We ran r²SCAN on an O atom (bonded to 2 In, 1 Ga and 1 Zn; to 1 In, 1 Ga and 1 Zn without the defect; 3.97 Å from the defect) at an O vacancy (charge 0; the missing O was bonded to 2 In and 2 Zn; nearest metals In at 2.1 Å, In at 2.1 Å, Zn at 2.5 Å, Zn at 2.6 Å and Ga at 3.7 Å) in a-InGaZnO$_{4}$ (low density, 5.24 g/cc) (remark: such values missed their lab check; a learned potential made the glass; includes a lasting rearrangement of the glass) and found that its quadrupole coupling C_Q of ¹⁷O is 2.15 MHz and its field-gradient asymmetry η is 0.74.
We ran optB88-vdW//r2SCAN+rVV10 on the reaction O-H* + HfCl4 → O-HfCl3* + HCl at a full inhibitor layer of aniline (bound by aniline + OH* → C6H6N* + H2O; 3.6 per nm²) on native oxide of Co metal (wurtzite CoO(0001) model, 5.7 bridging OH groups per nm²) (in-plane cell area 1.40 nm²) (remark: not checked against measurements; this method nearly closes the oxide's gap) and found that its reaction energy (from the separated reactants to the separated products) is -1.55 eV.
We ran LAK on r2SCAN geometries on a Ga atom (bonded to 5 O; 3.73 Å from the defect) at an O vacancy (charge 0; the missing O was bonded to 1 Ga and 3 Zn; nearest metals Ga at 1.6 Å, Zn at 1.8 Å, Zn at 2.5 Å, Zn at 2.7 Å and Ga at 3.6 Å) in amorphous gallium-zinc oxide (1:1 Ga:Zn) (remark: such values missed their lab check; a learned potential made the glass) and found that its quadrupole coupling C_Q of ⁷¹Ga is 13.7 MHz.
When a 6-monolayer-thick MoSe$_{2}$ film with AbA/BcB/CaC/AbA/BcB/CaC stacking order (bottom-up stacking notation, uppercase anions) is calculated with r2SCAN+rVV10 (remark: not checked against measurements), the mean electrostatic potential at layer 2's atoms minus layer 1's (from the bottom) is -40.6 mV, the electron transfer upward from layer 1 to layer 2 is 1.42 ×10¹² cm⁻², the mean electrostatic potential at layer 3's atoms minus layer 2's (from the bottom) is -49.9 mV, the electron transfer upward from layer 2 to layer 3 is 1.53 ×10¹² cm⁻², the mean electrostatic potential at layer 4's atoms minus layer 3's (from the bottom) is -50.4 mV and the electron transfer upward from layer 3 to layer 4 is 1.54 ×10¹² cm⁻².
We ran optB88-vdW//rev-vdW-DF2 on the reaction Ru(PhEt)(chd)(g) + 1/9 (CH3)3CNH2(g) → Ru(s) + 43/9 CH3CCH(g) + 1/9 HCN(g) (PhEt: ethylbenzene, chd: 1,3-cyclohexadiene) (remark: this method missed its lab check, putting depositions too far uphill) and found that its electronic reaction energy is 8.04 eV, its reaction free energy with each gas at 1 bar (200 °C) is 4.01 eV, its reaction free energy with each gas at 1 bar (300 °C) is 3.27 eV and its reaction free energy with each gas at 1 bar (400 °C) is 2.52 eV.
We ran r2SCAN with HSE06 band edges + a hydrogenic model with r2SCAN's band mass on Li in an interstitial position in ordered Ge$_{0.25}$Si$_{0.75}$ (space group P$\bar{4}$m2) (atomically ordered alloy, growth limit most favourable to defect formation, lithium chemical potential of -0.6 eV measured from the element) (remark: a lower state may be missing; not checked against measurements) and found that its formation energy with Fermi level at valence band top (charge 0) is 0.93 eV.
When the gas-phase dissociation GaMe(NMe2)⁺ → GaMe⁺ + NMe2 is calculated with ωB97M-V//ωB97X-D3(BJ) (remark: not checked against measurements), the dissociation energy at 0 K is 3.20 eV.
When an O atom (bonded to 4 In at 2.15 to 2.45 Å) in amorphous mixed oxide of indium, gallium and zinc in the atomic proportions 2:1:1 (melt-quench model no. 4, without defects) is calculated with r²SCAN (remark: such values missed their lab check; a learned potential made the glass), the quadrupole coupling C_Q of ¹⁷O is 2.72 MHz and the field-gradient asymmetry η is 0.58.
When a Zn atom (neighbours O at 1.92, 1.97 and 2.00 Å; nearest metal Zn at 2.91 Å; 2.0 Å from the defect) at an O vacancy (charge +1; the missing O was bonded to 4 Zn; nearest metals Zn at 1.5 Å, Zn at 2.0 Å, Zn at 2.0 Å, Zn at 2.9 Å and Zn at 3.5 Å) in amorphous gallium-zinc oxide (1:5 Ga:Zn) is calculated with LAK on r2SCAN geometries (remark: not checked against measurements; a learned potential made the glass; the isotropic part lacks core polarization; this form is never the stable one in HSE06), the isotropic ⁶⁷Zn hyperfine coupling is 152 MHz, the principal ⁶⁷Zn hyperfine value (smallest in size) is 142 MHz, the principal ⁶⁷Zn hyperfine value (middle in size) is 144 MHz and the principal ⁶⁷Zn hyperfine value (largest in size) is 170 MHz.
When an O atom (bonded to 3 In; 2.87 Å from the defect) at an O vacancy (charge +2; the missing O was bonded to 3 In and 1 Zn; nearest metals In at 2.1 Å, In at 2.2 Å, Zn at 2.4 Å, In at 2.8 Å and Zn at 3.5 Å) in amorphous mixed oxide of indium, gallium and zinc in the atomic proportions 1:1:2 is calculated with r²SCAN (remark: such values missed their lab check; a learned potential made the glass; includes a lasting rearrangement of the glass), the quadrupole coupling C_Q of ¹⁷O is 5.71 MHz and the field-gradient asymmetry η is 0.77.
We ran ωB97M-V without VV10//ωB97X-D3(BJ) on gaseous GaMe2(acac) (name: (acetylacetonato)dimethylgallium) and found that its dipole moment is 3.05 D.
When the aqueous cleavage of the Si-Cl bond of Si(OSiH3)(OH)2-Cl (a cluster model of SiO2 with leftover Cl) by water (+3 explicit H2O, pure H2O, direct, no adduct) is calculated with ωB97M-V/SMD//B3LYP-D4 (remark: this method missed its lab check), the Gibbs energy of the reactant complex relative to the separated reactants (25 °C) is 7.6 kJ/mol, the Gibbs energy of the transition state relative to the separated reactants (Si-O forms, Si-Cl breaks and H transfer, 25 °C) is 39.6 kJ/mol and the Gibbs energy of the product complex relative to the separated reactants (25 °C) is -20.2 kJ/mol.
When antipolar Pbca ZrO$_{2}$ co-doped with 12.5% Gd and 6.25% Si on the cation sublattice and charge-compensated by 3.12% vacancies on the O sublattice (zero pressure, one Zr$_{26}$Gd$_{4}$Si$_{2}$O$_{62}$ SQS) is calculated with r²SCAN (remark: not checked against measurements), the shortest edge of the pseudocubic cell is 5.096 Å, the middle edge of the pseudocubic cell is 5.147 Å and the longest edge of the pseudocubic cell is 5.277 Å.
We ran optB88-vdW//rev-vdW-DF2 on H–O bond scission of OH* to H* + O* over the Si termination of NiSi$_{2}$(111) (remark: not checked against measurements) and found that its reaction energy (each species adsorbed separately) is 0.68 eV.
When gaseous CHF2OCH3 (name: difluoromethyl methyl ether) is calculated with binary-encounter-Bethe (BEB) theory on Hartree-Fock orbitals with an ωB97M-V threshold (remark: not checked against measurements), the total electron-impact ionization cross section at 100 eV is 7.64 Å², the total electron-impact ionization cross section at 200 eV is 6.81 Å², the total electron-impact ionization cross section at 500 eV is 4.38 Å² and the total electron-impact ionization cross section at 1000 eV is 2.76 Å².
We ran ωB97M-V//ωB97X-D3(BJ) on the gas-phase dissociation InCl(OMe)⁻ → In(OMe) + Cl⁻ (remark: not checked against measurements) and found that its dissociation energy at 0 K is 1.41 eV.
We ran PBEsol ΔSCF on r2SCAN geometries on a vacancy on the O sublattice adjacent to a Sn-for-Ga substitution in beta-Ga$_{2}$O$_{3}$ (space group C2/m) (charge +1, on the O site with 3 Ga at 1.84 to 1.94 Å and the Ga site with 4 O at 1.84 to 1.87 Å, atom: Sn with 3 O at 2.05 to 2.08 Å, part of the defect) (remark: such values missed their lab check, which had only other elements) and found that its core-level Sn 3d binding-energy shift (relative to Sn on Ga's site at charge +1) is -0.63 eV.
When a vacancy on the N sublattice in w-AlN (charge 0, spin 1/2, about Cs symmetry, nucleus: Al with 4 N at 1.88 to 1.89 Å, 3.05 Å from the atom with the most spin) is calculated with PBEsol on HSE06 geometries, the quadrupole coupling eQVzz/h of ²⁷Al is 1.61 MHz and the net spin on the atom (in its Voronoi cell) is 0.010 electrons.
When a Zn atom (bonded to 4 O; 2.60 Å from the defect) at interstitial H (charge -1; as a hydroxyl; nearest metals Zn at 2.6 Å, Zn at 2.6 Å, Zn at 2.6 Å, Zn at 2.7 Å and Zn at 2.7 Å) in amorphous Ga-Zn oxide (Ga:Zn = 2:1) is calculated with HSE06 on r2SCAN geometries (remark: such values missed their lab check; a learned potential made the glass; metals trap two of the electrons, and in HSE06 such forms are almost never as stable as charge +1; includes a lasting rearrangement of the glass), the quadrupole coupling C_Q of ⁶⁷Zn is -37.4 MHz.
When gaseous BCl(OtBu) (name: (tert-butoxo)chloroboron) is calculated with ωB97M-V//ωB97X-D3(BJ), the B 2s share of the orbital emptied by vertical ionization is 32 %, the B 2p share of the orbital emptied by vertical ionization is 30 %, the Cl 3p share of the orbital emptied by vertical ionization is 15 %, the O 2p share of the orbital emptied by vertical ionization is 10 %, the share of the orbital emptied by vertical ionization that lies outside the free atoms' occupied shells is 10 % and the root-mean-square radius of the orbital emptied by vertical ionization is 1.6 Å.
We ran HSE06 on r2SCAN geometries on an In atom (bonded to 5 O; to 6 O without the defect; 2.34 Å from the defect) at an O vacancy (charge 0; the missing O was bonded to 3 In and 1 Zn; nearest metals In at 1.5 Å, Zn at 1.8 Å, In at 2.3 Å, In at 2.9 Å and Zn at 3.3 Å) in amorphous mixed oxide of indium, gallium and zinc in the atomic proportions 5:1:6 (remark: such values missed their lab check, which had only other elements; a learned potential made the glass) and found that its quadrupole coupling C_Q of ¹¹⁵In is 271 MHz.
We ran GGA-PBEsol on ZrSb2 (space group Pnnm) (r2SCAN structure, axes c < a < b) and found that its ballistic conductance per area (across the (001) plane) is 0.0977 ×10¹⁵ S/m², its ballistic conductance per area (across the (100) plane) is 0.0724 ×10¹⁵ S/m², its ballistic conductance per area (across the (010) plane) is 0.128 ×10¹⁵ S/m², its ballistic conductance per area (across the (110) plane) is 0.0916 ×10¹⁵ S/m², its ballistic conductance per area (across the (101) plane) is 0.0967 ×10¹⁵ S/m² and its ballistic conductance per area (across the (011) plane) is 0.100 ×10¹⁵ S/m².
We ran r2SCAN+rVV10 on the reaction 1/2 O2(g) → O(surface) on 4H-SiC(0001), with one H on each top Si atom, after adsorbing 24.4 O per nm² (0.98 nm² slab cell) (remark: this method missed its lab check on metals; a rebuilt layer, which a real surface needn't reach; on the hexagonally stacked one of this polytype's two terraces) and found that its mean reaction energy (from zero up to this coverage) is -3.75 eV and its mean reaction energy (from 12.2 per nm² up to this coverage) is -3.00 eV.
We ran r2SCAN on r2SCAN+rVV10 geometries on the reaction Si-C + NH3 → Si-NH2 + H-C of one molecule with one Si-C bond in non-crystalline SiBCN with 8 atom % H (represented by Si$_{28}$B$_{24}$N$_{54}$C$_{8}$H$_{10}$) (for one representative 1.82 Å Si–C bond, attacked Si coordinated by 3 N and 1 C, leaving C by 2 B and 2 Si, at 104°, 111° and 119° to the breaking bond) (remark: the same calculation in r2SCAN+rVV10 missed its lab check on reaction energies; the glass is a bond-switching model; other bonds change too; this glass's gap and easiest reactions may be those of defects) and found that its reaction energy (from the free gas and the empty glass, negative if favourable) is 6.78 eV.